We ran DFT-HSE06 on a neutral La vacancy in SrCa₂LaRu (space group P4/mmm) (30-atom cell, chemical potentials of the pure elements) (remark: doubtful: it includes the strain energy of another functional's geometry) and found that its formation energy is 1.98 eV.
We ran DFT (LDA) on a neutral native N interstitial in Sc₄InGaN₂ (space group P6̄m2) (32-atom supercell) and found that its DOS within ~0.4 eV of EF is 0.487 states/eV per atom.
We ran DFT-HSE06 on the (001) NiCu₈ surface (space group I4/mmm) (film 3.6 angstroms in thickness) (remark: doubtful: it includes the strain energy of another functional's geometry) and found that its surface energy per unit area is 1.52 J/m².
When a neutral S vacancy in HgZn₂SSe₂ (space group Cm) (36-atom supercell) is calculated with DD-r2SCANH, the calculated largest eigenvalue gap in the neighborhood of the Fermi level is 2.037 eV and the calculated energy gap between occupied and unoccupied states is 2.037 eV.
When Zr on the Ti site in TiTaN (space group P3m1) (with 25% zirconium) is calculated with optPBE-vdW, the DOS within ~0.4 eV of EF is 0.348 states/eV per atom.
We ran HISS on Ta on the Zr site (12-fold site) in Zr₆SiSb₂ (space group P31m) (substituted fraction x = 1/18) and found that its DOS within ~0.4 eV of EF is 0.454 states/eV per atom.
When O on the N site in TiZrCN (space group R3m) (substituted fraction x = 1/7) is calculated with BLYP, the DOS within ~0.4 eV of EF is 0.317 states/eV per atom.
When Ge substituting for Ga in Ti2Ru3Ga (space group P-3m1) (1 in 6) is calculated with rev-vdW-DF2 (remark: doubtful: it includes the strain energy of another functional's geometry), the substitutional energy is -0.09 eV.
When the (001) Ti₃Ni surface (space group Cmcm) (film 6.1 angstroms in thickness) is calculated with DFT-HSE06 (remark: doubtful: it includes the strain energy of another functional's geometry), the surface energy per unit area is 2.25 J/m².
We ran DFT-PBEsol on Mg₂Cd₂S₂TeSe (space group Pm) and found that its reciprocal of the direction-averaged inverse hole effective mass is 0.442 m_0, its Hill-averaged shear modulus GH is 14.91 GPa, its Young's modulus E in the Hill approximation is 40.75 GPa, its maximum phonon frequency at Γ (simulation cell) is 359.3 cm-1, its mixing energy relative to MgCdSSe and MgCdSTe in the Pmc21 structure is 7.807 meV atom⁻¹ and its Voigt-Reuss-Hill Poisson ratio ν_VRH is 0.366.
We ran PET-OMAD-S (machine-learned potential) on Zr2Pd2InBi (space group I-42d) and found that its volume is 21.5 Å3/atom.
When a neutral Pd-on-Pt antisite defect (next to 4 Pd and 8 Pt) in Pt₆PdNi (space group P4/mmm) (32-atom cell, chemical potentials of the pure elements) is calculated with BEEF-vdW (remark: doubtful: it includes the strain energy of another functional's geometry), the formation energy is -0.03 eV.
We ran DFT-PBEsol on Nb on the Zr site (site 1 of 2) in Hf₄Zr₃Ti (space group Pmn2₁) (substituted fraction x = 1/12) and found that its substitutional energy is 0.54 eV.
When B on the C site (site 2 of 2) in Ti₄AgC₃ (space group P6₃/mmc) (with 16.7% boron) is calculated with WC, the DOS within ~0.4 eV of EF is 0.547 states/eV per atom.
When a neutral Al-on-Cu antisite defect (11-fold site) in TiCu₃Al₂ (space group P6₃/mmc) (48-atom cell, chemical potentials of the pure elements) is calculated with DFT-r2SCAN, the formation energy is 0.35 eV.
We ran DFT-r2SCAN on Bi substituting for Sn (site 1 of 4) in NiAg11Sn4 (space group Pmm2) (1 in 8) and found that its DOS within ~0.4 eV of EF is 0.319 states/eV per atom.